Computed values

formula, space group, case, functional, remark, result
benzaldehyde adsorbed on bare Mo(110), -, "coverage 0.89 per nm², intact", rev-vdW-DF2, the same calculation in r2SCAN+rVV10 missed its lab check, "energy of adsorption, negative when adsorption is favorable -4.22 eV"
MgO, Fm-3m, "Pd on Mg's site, with the pure elements as reservoirs", rev-vdW-DF2 with HSE06 band edges, not checked against measurements, midgap formation energy 6.32 eV; lowest-formation-energy charge state at midgap 0.00 e
pristine Ru(0001), -, "reaction Ru(chd)(CO)3 → Ru(chd)(CO)2* + CO* (Ru(chd)(CO)3 = tricarbonyl(1,3-cyclohexadiene)ruthenium) at a full inhibitor layer of pyridine (bound by pyridine → pyridine*; 2.5 per nm²), less one molecule per cell,, lateral cell area: 1.57 nm²", optB88-vdW//r2SCAN+rVV10, not checked against measurements; other bonds change too, energy of the adsorbed products relative to the separated reactants -3.78 eV
adsorbed Al(CH3)BrCl on the Al-terminated γ-TiAl(110) surface, -, -, rev-vdW-DF2, -, length of the C–H bond in the adsorbed state 1.10 Å; length of the Al–Cl bond in the adsorbed state 2.41 Å